DFT results

With r2SCAN ΔSCF on HSE06 geometries, we obtain for a Si atom (bonded to 4 O at 1.58 to 1.80 Å; 0.0 Å from the defect's centre; 1.5 Å into the amorphous SiO2 from the interface) at a Si dangling bond (backed by three O) (charge +1; 1.5 Å into the amorphous SiO2 from the interface) in a stack of SiO2 on Si(001) (model 2) (remark: atoms' shifts narrowly missed their lab check; one small model of the interface; the frozen core made Si's shifts 12% too large in test molecules) a change in the same atom's Si 2p binding energy on introducing the defect of 1.73 eV.